crystal, case, theory, fractional surface coverage by the molecules' van der Waals spheres, largest gap diameter [Å], mean top-atom height of the adsorbed molecules above the surface [Å]
"hydroxylated m-HfO2(-111) (2.3 terminal OH/nm², 2.3 bridging OH/nm²)", "inhibitor layer of (dimethylamino)trimethylsilane (bound by SiMe3(NMe2) + H* → SiC3H9* + C2H7N), 0.8 molecules per nm² in a 1.31 nm² surface cell", r2SCAN+rVV10, 0.24, 7.3, 3.9